Simulation summary

Calculations on a surface Ga atom (bonded to 3 N, and to C of the adsorbate; 0.1 Å above the adsorbate-free surface's top heavy atom) beside intact adsorbed C2H4 on bare GaN (10-10) substrate (coverage 1.01 per nm²) with r²SCAN ΔSCF on r²SCAN+rVV10 geometries (remark: its lab check passed, but had no case like this; its calibration, in a metal, may not carry over) yield an EB(Ga 2p3/2) (adsorbate-free surface E_vac = 0, calibrated to one experimental line) of 1121.64 eV.